DFT results

Within r²SCAN, orthorhombic YAu4Si2(150) surface (Cmmm, orthorhombic) is found to have a work function of 4.43 eV.

Within r²SCAN, cubic Fe3Ni12Ge(111) surface (Im-3m, cubic) (remark: on (111), O next to Fe and Ni, H to Ni) is found to have an energy of H2O's fragments side by side in r2SCAN of -1.49 eV.